{"compound": "Sn3Ge", "space_group": "No. 225", "method": "WC", "remark": "doubtful: the k-mesh, or the interpolation on it, may be too coarse", "near-Fermi-level density of states (DOS, window half-width ≈ 0.2 eV) [states/eV per atom]": 0.535, "Fermi velocity averaged over the Fermi surface [10⁵ m/s]": 12.13}
{"compound": "Fe2Ga2S5", "space_group": "No. 164", "system": "-1.2% [11-20] uniaxial strain", "method": "DFT (r2SCAN)", "remark": "not the ground state; doubtful: the run may have ended in a false, metastable or unconverged electronic or spin state", "near-Fermi-level density of states (DOS, window half-width ≈ 0.2 eV) [states/eV per atom]": 0.559, "spin polarization around the Fermi energy [%]": -99.63}